| Formula | Case | Functional | Remark | Result |
|---|---|---|---|---|
| H-covered Si(001)-2×1 | reaction Si(SiH3)4(g) + H* → Si(SiH3)3* + SiH4(g) (exchange with a surface group; the two bonds swap partners) at a surface Si atom, 2.36 nm² cell | transition-state theory on r²SCAN+rVV10 | not checked against measurements | log10(k/s⁻¹) from the adsorbed state at 400 °C -7.4; log10(k/s⁻¹) from the adsorbed state at 600 °C -2.9; log10(k/s⁻¹) from the adsorbed state at 800 °C -0.1; log10(k/s⁻¹) from the adsorbed state at 1000 °C 1.9 |
| amorphous SiO2 with 4.1 OH per nm² | reaction O-H* + O-Sb(OEt)2* → (O)2Sb(OEt)* + EtOH (later ligand exchange; following O-H* + Sb(OEt)3 → O-Sb(OEt)2* + EtOH; the grafted Sb is bonded to one O of the surface), 1.45 nm² cell | transition-state theory on rev-vdW-DF2//r²SCAN+rVV10 | r2SCAN+rVV10 missed its lab check on barriers; one patch of a glass that a learned potential made; the products lie above the transition state | log k (base 10, s⁻¹), 100 °C 5.3; log k (base 10, s⁻¹), 200 °C 6.9; log k (base 10, s⁻¹), 300 °C 7.9; log k (base 10, s⁻¹), 400 °C 8.6 |
| NH₂/NH-terminated β-Si₃N₄(0001) (6.0 NH₂/nm², 6.0 NH/nm²) | etch step (*N)2(*NH)Si(OCH3) + HF(g) → (*N)2SiF(OCH3)···*NH2 (HF adding across the Si-N back bond (to *NH)), simulation box with 1.50 nm² in-plane area | transition-state theory on RPBE//r²SCAN+rVV10 | r2SCAN+rVV10 missed its lab check on barriers | log10(k/s⁻¹) for barrier crossing from the adsorbed state at 25 °C -16.9; log10(k/s⁻¹) for barrier crossing from the adsorbed state at 250 °C -4.3; log10(k/s⁻¹) for barrier crossing from the adsorbed state at 600 °C 2.4 |
| Ge(111), with one H on each top Ge atom | etch step (*Ge)SiCl3 + HF(g) + H2O(g) → *GeH + H2O(g) + SiCl3F(g) (HF breaking the last Si-Ge back bond, with H2O as the proton's relay), 1.25 nm² cell | transition-state theory on HSE06-D3(BJ)//r²SCAN+rVV10 with a ωB97M-V cluster correction | r2SCAN+rVV10 missed its lab check on barriers | log10(k/s⁻¹) for barrier crossing from the adsorbed state at 25 °C -19.5; log10(k/s⁻¹) for barrier crossing from the adsorbed state at 250 °C -6.9; log10(k/s⁻¹) for barrier crossing from the adsorbed state at 600 °C -0.2 |
| α-phase Al₂O₃(0001) surface after hydroxylation, with an areal density of bridging OH of 15.3 nm⁻² | reaction Fe(CO)5 → Fe(CO)4* + CO (neutral ligand's displacement), slab model with a 1.37 nm² lateral cell | transition-state theory on ωB97M-V//r²SCAN+rVV10 | not checked against measurements | log10(k/s⁻¹) from the adsorbed state at 300 °C -1.2; log10(k/s⁻¹) from the adsorbed state at 400 °C 1.0 |